First-principles data

Task: estimate the r2SCAN result for RaGdF$_5$ [C2/c].
Answer: mean Bader charge (Ra) 1.78 e, mean Bader charge (Gd) 2.35 e and mean Bader charge (F) -0.83 e